At the HSE06 level, Mo on Ga's site in wurtzite GaN (P63mc) (charge +2, spin 1/2, about Cs symmetry, nucleus: Ga with 4 N at 1.91 to 2.02 Å, 3.25 Å from the atom with the most spin, mean of 2 alike) (remark: the isotropic part lacks core polarization) shows an A_iso(⁶⁹Ga) of 59.9 MHz and a dipolar hyperfine coupling T(⁶⁹Ga) (A∥ = A_iso + 2T) of 4.62 MHz.